PBEsol + Landauer transport run on Cl-decorated bcc Mo Σ11(113)[1-10] symmetric tilt GB, interstitial, 3.04 solute atoms/nm² (remark: the same calculation in r2SCAN missed its lab check on pure metals' clean boundaries; the solute changed the boundary's structure; may not be converged) finished: solute-induced increase in specific grain boundary resistance = 0.367 fΩ m², resistance–area product (RA) = 1.18 fΩ m², mean electron reflection probability = 59.8 %, Landauer conductance divided by cross-sectional area = 0.5054 ×10¹⁵ S/m²
LAK + Landauer transport run on W at the Σ11 (113)[1-10] STGB of Cu (fcc), Cu-site substitution, solute areal density 1.18 nm⁻² (remark: the same calculation in r2SCAN missed its lab check on pure metals' clean boundaries; may not be converged) finished: solute-induced increase in specific grain boundary resistance = 0.392 fΩ m², resistance–area product (RA) = 0.459 fΩ m², mean electron reflection probability = 34.2 %, Landauer conductance divided by cross-sectional area = 0.7451 ×10¹⁵ S/m²
r²SCAN + Landauer transport run on H atom in an interstitial site of the asymmetric 70° (10 -6 -4 1)/(8 -6 -2 -9) GB in hcp Ru, site ranked 36 of 112 by stability with a machine-learned interatomic potential (1 = most stable), 0.99 solute atoms/nm² (remark: this method missed its lab check on pure metals' clean boundaries) finished: solute-induced increase in specific grain boundary resistance = 0.006 fΩ m², resistance–area product (RA) = 0.765 fΩ m², ⟨R⟩ for electrons impinging from the (10 -6 -4 1) grain = 51.8 %, ⟨R⟩ for electrons impinging from the (8 -6 -2 -9) grain = 57.6 %, Landauer conductance divided by cross-sectional area = 0.7148 ×10¹⁵ S/m²